First-principles data

When (cyclopentadienyl)tris(dimethylamido)hafnium adsorbed on a-Ta2O5 (4.7 OH/nm²) (surface cell area 1.27 nm², p = 10 Pa) is calculated with transition-state theory on ωB97M-V//r²SCAN+rVV10 (remark: not checked against measurements; one patch of a glass that a learned potential made; the slab has a lower form), the log10(θ) at adsorption-desorption equilibrium for the intact molecule, 250 °C, reactions ignored is 0.0.
When the [Ba(C5H7O2)(H2O)7]⁺ cation in water (distorted tricapped trigonal prismatic, singlet, ligand bound by 2 carbonyl O; ligand, in any protonation state: acetylacetonate) is calculated with B3LYP-D4/C-PCM with no outer waters, the maximum harmonic vibrational wavenumber is 3848 cm^-1.
We ran RPBE at r²SCAN's lattice on the complex formed by a N-site vacancy and substitutional B on the Si site in β-Si3N4 (defect charge +2, Cs point symmetry) and found that its mean B–N distance (defect B to 3 N neighbours) is 1.486 Å.
When C at an interstitial site in hexagonal CdSe is calculated with r²SCAN+rVV10 with HSE06 band edges (remark: a lower state may be missing), the lowest value of q among the stable charge states is 0.00 e.
When the Cs + Lu system (two neutral atoms in free space) (collision: head-on, energy: CM frame, electronic state: lowest found) is calculated with scalar-relativistic MP2 (remark: not checked against measurements), the r_min(E = 1 eV) is 2.766 Å, the r_min(E = 10 eV) is 1.944 Å, the r_min(E = 30 eV) is 1.617 Å, the r_min(E = 100 eV) is 1.281 Å, the r_min(E = 300 eV) is 1.002 Å and the r_min(E = 1000 eV) is 0.745 Å.
When a substitutional Mg dopant in Si-I (charge 0, spin 1, about C3v symmetry, nucleus: Si with 4 Si at 2.35 to 2.36 Å, 5.81 Å from the atom with the most spin, mean of 6 alike) is calculated with HSE, the net unpaired spin inside the atomic Voronoi polyhedron is 0.015 electrons, the atomic s spin population ρs (PAW sphere) is 0.001 electrons, the p-orbital spin population in the atom's PAW sphere is 0.006 electrons and the d-projected spin magnetization within the atom's PAW sphere is 0.001 electrons.
When the gas-phase dissociative ionization e⁻ + CdO → Cd + O⁺ + 2 e⁻ is calculated with CCSD(T)//ωB97X-D3(BJ) (remark: not checked against measurements; the neutral has a lower form), the thermochemical onset at 0 K is 14.12 eV.
We ran harmonic transition-state theory on rev-vdW-DF2 on the dissociation of Al(N(CH3)2)2(Me-amd)* into Al(N(CH3)2)2* and Me-amd* on Al/Rh-terminated RhAl(110) (Me-amd: N,N'-dimethylacetamidinate) (remark: this method missed its lab check on barriers; the barrier may be far too high, as the path may not begin at the reactant's lowest pose) and found that its log₁₀ of the forward rate constant kf (s⁻¹) at 200 °C is 9.7, its log₁₀ of the forward rate constant kf (s⁻¹) at 300 °C is 10.4, its log₁₀ of the forward rate constant kf (s⁻¹) at 400 °C is 11.0, its log10 of the site-normalized backward rate constant in s⁻¹ at unit coverages, 300 °C is 7.8 and its reactive sticking coefficient at 300 °C (log10) is 0.0.
We ran r²SCAN with spin–orbit coupling + Boltzmann transport with a constant relaxation time on Al2Ba3Ge2 [Immm, no. 71] (crystal structure from r²SCAN, cell edges a, b, c in order of increasing length) (remark: the same calculation in r2SCAN missed its lab check on Hall coefficients for a constant mean free path; a component's sign depends on the scattering that is assumed; so anisotropic that a polycrystal's value can lie far from the mean) and found that its ordinary Hall coefficient R0 at 295 K in a weak field parallel to a (negative for electron-like carriers) is 45.1 ×10⁻¹⁰ m³/C, its initial slope dρ_H/dB of the ordinary Hall resistivity for B ∥ b at 295 K (negative if electron-like) is -6.63 ×10⁻¹⁰ m³/C, its RH (ordinary, B → 0, B ∥ c, T = 295 K, negative if electron-like) is 3.72 ×10⁻¹⁰ m³/C and its directional mean of the ordinary Hall coefficient for ωcτ ≪ 1 at 295 K (RH < 0 for electrons) is 14.1 ×10⁻¹⁰ m³/C.
We ran transition-state theory on r²SCAN+rVV10 (no better than guessing on published processes) on the initial uptake of tetrakis(dimethylamido)hafnium after the inhibitor hexamethyldisilazane (100 Pa; a full layer wherever it stays) on clean (110) surface of tungsten in comparison with amorphous HfO2 bearing 6.7 OH per square nanometer (10 Pa precursor partial pressure) (remark: this method missed its lab check on sticking probabilities; first steps on ideal surfaces, not a film's selectivity; one patch of a glass that a learned potential made; this approach missed its lab check on selectivity) and found that its log10[uptake rate on W(110) / uptake rate on HfO2] at 150 °C is -11.0, its log10[uptake rate on W(110) / uptake rate on HfO2] at 250 °C is -11.0 and its log10[uptake rate on W(110) / uptake rate on HfO2] at 350 °C is -10.9.
We ran r²SCAN+rVV10//rev-vdW-DF2 on the reaction Al(N(CH3)2)2(iPr-amd)* → Al(N(CH3)2)2* + iPr-amd* on Al/Ni-terminated NiAl(110) (iPr-amd: N,N'-diisopropylacetamidinate) (remark: this method puts whole depositions too far uphill) and found that its reaction energy for separately adsorbed reactants and products is -0.13 eV.
When the reaction O-SiMe3* + Al2Me6 → O-Al2Me5* + SiMe4 (inhibitor's displacement; following O-H* + SiMe3(NMe2) → O-SiMe3* + HNMe2; the grafted Si is bonded to one O of the surface) on hydroxylated α-Al2O3(0001), with 15.3 bridging OH per nm² (1.37 nm² cell) is calculated with ωB97M-V//r²SCAN+rVV10 (remark: not checked against measurements), the precursor-state adsorption energy before reaction (negative = bound) is -0.82 eV and the energy of reaction from isolated reactants to isolated products, at the best site identified is -1.06 eV.
When the gas-phase reaction Ni(iPrCp)2 → Ni(iPrCp) + iPrCp is calculated with a collision-limit estimate on ωB97M(2)//PBE0-D3(BJ) (remark: not checked against measurements), the log10 of an upper bound on the high-pressure rate constant in s⁻¹ at 200 °C is -20.3, the log10 of an upper bound on the high-pressure rate constant in s⁻¹ at 300 °C is -13.1 and the log10 of an upper bound on the high-pressure rate constant in s⁻¹ at 400 °C is -8.0.
When the gas-phase dissociative ionization e⁻ + GeH2(OMe) → GeH2 + OCH3⁺ (rearranged) + 2 e⁻ is calculated with r²SCAN-D4//ωB97X-D3(BJ) (remark: not checked against measurements), the thermochemical onset at 0 K is 10.11 eV.
We ran PBE0-D3(BJ) on gaseous CuCl(PMe3) and found that its central-atom-to-ligand Cu-Cl distance is 2.079 Å, its central-atom-to-ligand Cu-P distance is 2.143 Å, its IAO atomic charge at the Cu centre is 0.47 e and its q(Cu) of the central atom from Bader analysis is 0.38 e.
We ran r²SCAN on an In atom (neighbours O at 2.03, 2.07, 2.09 and 2.13 Å; nearest metal Ga at 3.00 Å; 2.09 Å from the defect) at an O vacancy (charge +1; the missing O was bonded to 2 In and 2 Ga; nearest metals Ga at 1.8 Å, In at 2.1 Å, In at 2.2 Å, Ga at 2.5 Å and Ga at 3.8 Å) in a-InGaO (In:Ga = 1:2) (remark: not checked against measurements; a learned potential made the glass; this method's Ga and In couplings were 30 to 70% too small in two measured radicals; the isotropic part lacks core polarization; this form is never the stable one in HSE06) and found that its isotropic hyperfine constant A_iso of ¹¹⁵In is 297 MHz, its principal hyperfine parameter Aii of ¹¹⁵In (smallest in magnitude) is 274 MHz, its principal hyperfine parameter Aii of ¹¹⁵In (second largest in magnitude) is 282 MHz and its A_max(¹¹⁵In) (hyperfine principal value of largest magnitude) is 335 MHz.